First-principles data

- kesterite Cu2ZnSnSe4 (I-4): Boltzmann equation in r²SCAN (remark: without scattering by electrons) κph anisotropy ratio (max/min, 300 K, r2SCAN-BTE) 1.05, smallest principal value of the lattice thermal conductivity tensor at 300 K from the Boltzmann transport equation with r²SCAN 7.14 W/mK, direction-averaged lattice contribution to the thermal conductivity at 300 K from Boltzmann transport theory at the r2SCAN level 7.25 W/mK, average lattice thermal conductivity at 300 K for a grain size of 20 nm (r2SCAN) 1.56 W/mK [experimental value: thermal conductivity 3.2 W/(m K)]
- Na3SbO4 (P2/c): DD-r²SCANH with spin-orbit coupling Eg^dir − Eg (DD-r2SCANH) 0.03 eV
- t-LaVO4: HSE06 hybrid DFT calculated minimum vertical gap between the valence and conduction bands 4.70 eV, mass density 4.64 g cm⁻³
- Ni6GeSb (P-6m2), (0001)-oriented surface, NM calculation: r2SCAN meta-GGA specific surface energy 1.42 J/m²
- Sr5W3O14 (Aea2), (100)-oriented surface: r2SCAN meta-GGA specific surface energy 0.93 J/m²
- Sc3IrSi3 (C2/m): r2SCAN meta-GGA modulus of elasticity in shear 81 GPa, modulus of elasticity in tension 201 GPa
- AgCd2InS4 (Pmn2_1): r²SCAN+rVV10 mass density 4.85 g cm⁻³, energy relative to competing phases 4 meV/atom, cohesive energy (E_coh) 3.27 eV/atom
- Tl2WO4 (C2): DD-RSH-CAM with spin-orbit coupling calculated electronic band gap 4.69 eV
- ZnSc2Se4 (Fd-3m): r2SCAN meta-GGA total magnetic moment per atom 0.00 μ_B/atom
- Ca3Fe2Re2O12 (P1), (101)-oriented surface: r2SCAN meta-GGA specific surface energy 1.00 J/m²
- Zn3BeSe4 (I-42m): HSE06 hybrid DFT volume 21.5 Å³/atom
- TiS (P-6m2): r2SCAN meta-GGA majority-minus-minority spin polarisation of the current 0.00 %, min. plasma freq. over all directions 1.27 eV, largest principal value of the plasma frequency tensor 1.41 eV, ρ0λ 86.1 10⁻¹⁶ Ω m², resistivity times electron mean free path along the axis where the product is smallest 81.0 10⁻¹⁶ Ω m², highest ρλ among the transport axes 88.9 10⁻¹⁶ Ω m²
- NaBa3O2 (P2_1/m): r2SCAN meta-GGA formation energy from the elements -1.83 eV/atom
- SrCd2O3 (Immm): r2SCAN meta-GGA total magnetic moment per atom 0.00 μ_B/atom
- KHg2Cl5 (P2_1/m): r2SCAN meta-GGA ion-clamped dielectric constant 3.40
- Hf3Ni3Sb4 (I-43d): HSE06 hybrid DFT calculated minimum vertical gap between the valence and conduction bands 1.01 eV